First-principles data

We ran r²SCAN+rVV10 on pyrochlore In₂Ge₂O₇ and found that its shear modulus is 101 GPa and its Young's modulus is 265 GPa.
We ran r2SCAN meta-GGA on MgIrO₄ (P2/c, #13) and found that its mean surface energy of the equilibrium shape is 1.022 J/m², its share of the equilibrium shape on its main form of face is 29 %, its flatness of the equilibrium shape is 1.04, its elongation of the equilibrium shape is 1.37 and its formation energy of a 5 nm particle is -1.368 eV per atom.
We ran r2SCAN meta-GGA on La₃Au₄Al₄ (Immm, #71) and found that its calculated band gap is 0.00 eV.
We ran r²SCAN+rVV10 on Y₄Mg₃Co₂ (P2/m, #10) and found that its shear modulus is 25 GPa and its Young's modulus is 65 GPa.